DFT results

ThBe13 (space group Fm-3c) by r2SCAN meta-GGA => density 4.18 g/cm³, energy above competing phases -118 meV/atom, cohesive energy 4.12 eV/atom, states at Fermi level 0.17 per eV per atom [expt.: density = 4.169 g/cm³ (X-ray density)]